First-principles data

an isolated pair of neutral He and S atoms, lowest electronic state found, spin-unrestricted | scalar-relativistic r2SCAN | spin-squared expectation value ⟨S²⟩ at 0.6 Å 0.00 | spin-squared expectation value ⟨S²⟩ at 0.7 Å 0.00 | spin-squared expectation value ⟨S²⟩ at 0.8 Å 0.00 | spin-squared expectation value ⟨S²⟩ at 0.9 Å 0.00 | spin-squared expectation value ⟨S²⟩ at 1 Å 0.00 | spin-squared expectation value ⟨S²⟩ at 1.1 Å 0.00
conversion of aqueous [Fe(H$_{2}$O)$_{6}$]²⁺ to [Fe(C$_{3}$H$_{4}$N$_{2}$)(OH)(H$_{2}$O)$_{4}$]⁺ by uptake of C$_{3}$H$_{3}$N$_{2}$⁻ and loss of H$_{2}$O, ligand, in any protonation state: imidazole | LC-ωPBE-D3(BJ)/SMD//B3LYP-D4 with no outer waters (remark: the same calculation in ωB97M-V/SMD missed its lab check; the method's mean absolute error on like measurements is 8.8 log units) | decadic logarithm of the complexation constant at 25 °C 12.9